{"compound": "Ni_3 cluster on β-Si3N4(10-10) with 4.5 NH2 and 4.5 NH groups per nm²", "system": "lowest-energy structure found, unreacted with the surface", "method": "rev-vdW-DF2", "remark": "the same calculation in r2SCAN+rVV10 missed its lab check; may include a change of the surface itself; an atom lies within the surface", "Eb/n relative to isolated adatoms (positive = attractive) [eV]": 0.84, "formation energy per atom with respect to bulk metal [eV]": 2.05}
{"compound": "a 6-atom Co cluster on α-cristobalite SiO2(101) with 4.9 NH2 per nm²", "system": "lowest form found, unreacted with the surface", "method": "r²SCAN+rVV10", "remark": "this method missed its lab check; may include a change of the surface itself; the surface is metastable, as it has a lower form", "Eb/n relative to isolated adatoms (positive = attractive) [eV]": 1.24, "adatom detachment energy (one atom, final state an isolated adatom) [eV]": 2.25, "binding energy per atom relative to free atoms (positive = bound) [eV]": 2.76, "reaction energy for dissociation into adsorbed fragments of 3 and 3 atoms [eV]": 3.79}
{"compound": "clean MgO(100) surface with an adsorbed Zn_5 cluster", "system": "lowest-energy structure found, unreacted with the surface", "method": "r²SCAN+rVV10", "remark": "this method missed its lab check; a larger cell may hold a lower, longer shape", "Eb/n relative to isolated adatoms (positive = attractive) [eV]": 0.32, "adatom detachment energy (one atom, final state an isolated adatom) [eV]": 0.34, "formation energy per atom with respect to bulk metal [eV]": 1.07, "binding energy per atom relative to free atoms (positive = bound) [eV]": 0.62, "reaction energy for dissociation into adsorbed fragments of 3 and 2 atoms [eV]": 0.94}
{"compound": "Fe_3 on H-terminated Si(100)-(2×1), one H per dimer atom", "system": "most stable isomer identified, with any surface reaction", "method": "rev-vdW-DF2", "remark": "the same calculation in r2SCAN+rVV10 missed its lab check; an atom lies within the surface; it reacts with the surface, and a lower structure may well be missing", "Eb/n relative to isolated adatoms (positive = attractive) [eV]": 0.24, "formation energy per atom with respect to bulk metal [eV]": 1.44, "binding energy per atom relative to free atoms (positive = bound) [eV]": 3.60}
{"compound": "a 2-atom Re cluster on Ir(111)", "system": "lowest form found, unreacted with the surface", "method": "RPBE", "remark": "the same calculation in r2SCAN+rVV10 missed its lab check", "Eb/n relative to isolated adatoms (positive = attractive) [eV]": 0.29, "adatom detachment energy (one atom, final state an isolated adatom) [eV]": 0.59, "formation energy per atom with respect to bulk metal [eV]": 1.87, "binding energy per atom relative to free atoms (positive = bound) [eV]": 5.18}
{"compound": "Pd6/Ag(111)", "system": "lowest-energy structure found, unreacted with the surface", "method": "RPBE", "remark": "the same calculation in r2SCAN+rVV10 missed its lab check; rests on an intact structure that is metastable against reacting with the surface", "Eb/n relative to isolated adatoms (positive = attractive) [eV]": 0.44, "adatom detachment energy (one atom, final state an isolated adatom) [eV]": 0.64, "binding energy per atom relative to free atoms (positive = bound) [eV]": 2.51, "reaction energy for dissociation into adsorbed fragments of 4 and 2 atoms [eV]": 0.93, "reaction energy for dissociation into adsorbed fragments of 3 and 3 atoms [eV]": 0.93}